Computed values

When a Ga atom (bonded to 5 O; 3.99 Å from the defect) at an O vacancy (charge 0; the missing O was bonded to 3 Ga; nearest metals Ga at 1.6 Å, Ga at 1.7 Å, Ga at 2.1 Å, Zn at 2.8 Å and Ga at 3.0 Å) in non-crystalline Ga-Zn oxide of metal composition Ga:Zn = 5:1 is calculated with HSE06 on r2SCAN geometries (remark: such values missed their lab check; a learned potential made the glass), the quadrupole coupling C_Q of ⁷¹Ga is -17.1 MHz. When a Ga atom (neighbours O at 1.93, 1.93, 1.95, 1.97 and 2.25 Å; H at 1.89 Å; nearest metal Ga at 2.97 Å; 1.89 Å from the defect) at interstitial H (charge -1; as H on metal; nearest metals Ga at 1.9 Å, In at 1.9 Å, Ga at 3.0 Å, Ga at 3.2 Å and Ga at 3.5 Å) in non-crystalline In-Ga oxide of metal composition In:Ga = 1:5 is calculated with HSE06 on r2SCAN geometries (remark: such values missed their lab check; a learned potential made the glass; usually not the lowest form at this charge), the quadrupole coupling C_Q of ⁷¹Ga is -11.1 MHz and the field-gradient asymmetry η is 0.12.